α-cristobalite SiO2(101) surface with 4.9 single silanol groups per nm², C atom (in C6H15HfN2; bonded to H, N, C and Hf) of the adsorbed product of the step O-Hf(NEtMe)3* → O-Hf(NEtMe)(NMeCHMe)* + HNEtMe (earlier: Hf(NEtMe)4 binds at O-H and loses NEtMe as HNEtMe), adsorbed at an areal density of 0.61/nm² by HSE06 ΔSCF on r2SCAN+rVV10 geometries (remark: not checked against measurements; the product may have lower forms) => C 1s XPS peak shift in binding energy, referenced to C with bonds to 2 H, N and C in Hf(NEtMe)4 vapour -1.95 eV
Ru(0001), with a quarter layer of O in hcp hollows (2×2), C atom (in C2H5; bonded to 3 H and C) of reacted GaEt3 (split into C4H10Ga (on Ru) and C2H5 (on Ru)), coverage 0.99 per nm² by r2SCAN ΔSCF on r2SCAN+rVV10 geometries (remark: not checked against measurements; other products may be lower) => C 1s core-electron binding energy shift (ΔCEBE) from C bonded to 3 H and C in an isolated GaEt3 molecule, with the adsorbate-free slab's work function added -1.38 eV, initial-state part of the C 1s shift (relative to C bonded to 3 H and C in gaseous GaEt3, after adding the adsorbate-free surface's work function) 0.81 eV, final-state (screening) part of the C 1s shift (relative to C bonded to 3 H and C in gaseous GaEt3, after adding the adsorbate-free surface's work function) -2.19 eV